Calculated properties

Ti4VPd3 (P4/mmm) / LDA (remark: doubtful: it includes the strain energy of another functional's geometry) / ΔHf: -0.42 eV/atom
Au2CuSn3 (Cmcm) / HSE06 / ΔHf: -0.08 eV/atom
Sr2Ag2In (C2/c) / MS-B86bl (remark: doubtful: it includes the strain energy of another functional's geometry) / ΔHf: -0.37 eV/atom
BaPdCuGa (R3m) / PBEsol / ΔHf: -0.44 eV/atom
strontium fluorotitanate (R-3m) / SOGGA (remark: doubtful: it includes the strain energy of another functional's geometry) / ΔHf: -3.59 eV/atom
Fe3Ni2Cu (C2) / rVV10 (remark: doubtful: it includes the strain energy of another functional's geometry) / ΔHf: 0.08 eV/atom
ordered Rb0.2Na0.8I (C2/m) / LDA (remark: doubtful: it includes the strain energy of another functional's geometry) / ΔHf: -1.68 eV/atom
Zr3TaS8 (R-3m) / BEEF-vdW (remark: doubtful: it includes the strain energy of another functional's geometry) / ΔHf: -1.45 eV/atom
Pd2CoNiSb8 (P-1) / r²SCAN / ΔHf: -0.21 eV/atom
ordered As2Te0.5S2.5 (Cm) / r2SCAN+D4 (remark: doubtful: it includes the strain energy of another functional's geometry) / ΔHf: -0.12 eV/atom
Rh3In4 (R-3m) / PET-OMat-S (machine-learned potential) / ΔHf: -0.38 eV/atom
CuAg3Au4O8 (Pm) / LDA (remark: doubtful: it includes the strain energy of another functional's geometry) / ΔHf: -0.24 eV/atom
Mn2CoO6 (P-31m) / r2SCAN+D3(BJ) / ΔHf: -1.64 eV/atom
AuPd2InSn2 (P-3m1) / PET-OMat-S (machine-learned potential) / ΔHf: -0.30 eV/atom
CaSnCd2O4 (Pmm2) / HSE06 / ΔHf: -1.51 eV/atom
FrAg3S2 (P-3m1) / PET-MAD-S 1.6 (machine-learned potential) (remark: doubtful: it relaxed to a cell whose proportions differ from the given one's by over 8%) / ΔHf: -0.50 eV/atom
YScSb2 (Pmmn) / r²SCAN / ΔHf: -1.26 eV/atom
In2AlPSbAs (Pm) / PBEsol / ΔHf: -0.20 eV/atom
ordered Ba2VSe2.5S1.5 (P1) / vdW-DF2 (remark: doubtful: it includes the strain energy of another functional's geometry) / ΔHf: -1.70 eV/atom
V3Au2 (I4/mmm) / TM (remark: doubtful: it includes the strain energy of another functional's geometry) / ΔHf: -0.07 eV/atom
Ba4Sn3TeS12 (Pm) / PBEsol / ΔHf: -1.08 eV/atom
Al5GaNP3As2 (Pm) / r²SCAN / ΔHf: -0.62 eV/atom
ordered In0.5Al0.5Bi (I-42d) / r²SCAN / ΔHf: -0.04 eV/atom
CoPt3 (I4/mmm) / WC (remark: doubtful: it includes the strain energy of another functional's geometry) / ΔHf: -0.03 eV/atom